Computed values

Formula	Space group	System	Theory	Remark	Result
Ni	Fm-3m, #225	(110) surface, 6.1 Å slab	PBE	-	DOS near E_F (about ±0.2 eV) 1.706 states/eV per atom; spin polarisation in the vicinity of the Fermi level -79.73 %; largest local spin magnetic moment μ_spin 0.766 Bohr magnetons
TiZrN2	R-3m, #166	(10-10) surface, 5.4 Å slab	PBE	-	DOS near E_F (about ±0.2 eV) 0.555 states/eV per atom
GaPtY	P-62m, #189	(10-10) surface, 18.9 Å slab	r2SCAN	-	DOS near E_F (about ±0.2 eV) 0.626 states/eV per atom
α-Ti	-	(0001) surface, 20.4 Å slab	PBE	-	DOS near E_F (about ±0.2 eV) 1.257 states/eV per atom
Al2GaCo2	P3m1, #156	-	PBE	-	DOS near E_F (about ±0.2 eV) 0.790 states/eV per atom
NbSiAs	P4/nmm, #129	(100) surface, 3.5 Å slab	r2SCAN	-	DOS near E_F (about ±0.2 eV) 0.737 states/eV per atom
Fe2Cr	Fmmm, #69	(001) surface, 11.8 Å slab	PBEsol	not the ground state	DOS near E_F (about ±0.2 eV) 1.150 states/eV per atom; spin polarisation in the vicinity of the Fermi level 12.39 %; largest local spin magnetic moment μ_spin 1.992 Bohr magnetons
AgO	-	(101) film, around 8 Å in thickness	PBE+D3(BJ)	-	DOS near E_F (about ±0.2 eV) 0.567 states/eV per atom